Compound, Symmetry, Theory, Result
Rh3InPb2, "P6/mmm, No. 191", "r2SCAN+rVV10, from the Fermi surface", mean intraband plasma frequency 4.23 eV
Heusler LiAg2In, Fm-3m, "phonons alone in PBEsol, at 300 K", electron mean free path λ (300 K) 13.7 nm